1. Sc$_5$Sb$_4$Se in I4/m, #87: HSE theoretical band gap 0.00 eV
2. In$_3$Ag$_8$ in C2/m, #12, (100) slab, t$_{film}$ = 9.0 Å: HSE theoretical band gap 0.00 eV
3. Sc$_4$GeTe$_4$ in C2/m, #12, (110) slab, t$_{film}$ = 7.6 Å: PET-MAD-S 1.6 (machine-learned potential) surface energy 0.98 J/m²
4. MnTiO$_4$ in P2$_1$/c, #14, P substituting for O (next to 1 Mn and 2 Ti), site fraction 1/24: r²SCAN (remark: doubtful: two programs disagree under PBEsol) substitution energy 3.23 eV
5. FeTiAs in P$\bar{6}$2m, #189: GGA-PBEsol volume 13.1 Å³ per atom
6. Rh$_3$Mg$_2$Si in Cmmm, #65, (010) slab, t$_{film}$ = 19.0 Å: r²SCAN work function 4.43 eV
7. CoZrSi in Pnma, #62, Ga substituting for Si, site fraction 1/8: vdW-DF-C09 density of states within about 0.4 eV of the Fermi level 0.712 states/eV per atom
8. Ca$_2$NH in Fd$\bar{3}$m, #227, neutral Ca vacancy, 32-atom supercell, referenced to the pure elements: SevenNet-0+D3(BJ) (machine-learned potential) formation energy 4.79 eV
9. BaYCo4P4 in P4/mmm, neutral N interstitial, 40-atom cell: DFT-LDA (remark: doubtful: the cells may be in different spin or electronic states, so their differences needn't come from the stated change) density of states within about 0.4 eV of the Fermi level 0.739 states/eV per atom
10. Cu$_2$CaSi in R$\bar{3}$m, #166, (11$\bar{2}$0) slab, t$_{film}$ = 8.1 Å: MS0 (remark: doubtful: it includes the strain energy of another functional's geometry) surface energy 1.17 J/m²
11. LaRhBN in P4/nmm: HSE (remark: doubtful: it includes the strain energy of another functional's geometry) formation energy -1.24 eV per atom
12. Ga$_2$SiSe in I$\bar{4}$2d, #122: r2SCAN+rVV10 hole mass (harmonic mean over directions) 0.208 m_e
13. InCu$_5$ in P$\bar{6}$2m, #189: r²SCAN lattice constant a 4.602 Å, lattice constant c 4.260 Å, density 9.191 g/cm³, mean distance to the nearest neighbour 2.581 Å, shortest distance between two atoms 2.550 Å
14. Sc$_8$Se$_3$S$_4$ in C2/m, #12, P substituting for S (site 3 of 3), site fraction 1/8: PET-OMAD-S (machine-learned potential) substitution energy 0.69 eV
15. CaSn2Se3 in C2/m: r2SCAN+rVV10 (remark: doubtful) electron effective mass 0.18 electron masses
16. Bi$_3$Ba in Pm$\bar{3}$m, #221, (111) slab, t$_{film}$ = 11.7 Å: GGA-PBEsol surface energy 0.41 J/m²
17. Mn4AlZn3 in I4/mmm: PBEsol+DMFT largest lasting moment of a d shell in the paramagnet 3.034 μB, largest instantaneous moment of a d shell 3.283 μB
18. Ti$_2$Sr$_2$O$_5$ in P4/mmm, #123, neutral Sr interstitial, 36-atom supercell, referenced to the pure elements: PET-MAD-S 1.6 (machine-learned potential) formation energy 7.82 eV
19. GaBNP in P3m1, #156, (11$\bar{2}$0) slab, t$_{film}$ = 7.9 Å: HSE12s+SOC ionization energy 5.70 eV
20. Cu$_2$GeS$_3$ in Fdd2, #43, Se substituting for S (site 1 of 3), site fraction 1/12: SCAN+rVV10 theoretical gap between filled and empty levels 0.058 eV
21. Co3Si in Cmcm, (001) surface, 7.3 Å film: GGA-PBEsol work function 4.98 eV
22. Al$_2$InAs$_3$ in Cmc2$_1$, #36: HSE12s theoretical smallest direct gap 2.081 eV
23. Cs$_3$F$_2$Cl in P$\bar{3}$m1, #164, (10$\bar{1}$0) slab, t$_{film}$ = 11.4 Å: HSE electron affinity 1.06 eV
24. Ga$_3$In$_5$Se$_8$ in P3m1, #156, Zn substituting for In (site 5 of 5), site fraction 1/15: HSE06+D3(BJ) theoretical widest gap near the Fermi level 0.682 eV, theoretical gap between filled and empty levels 0.000 eV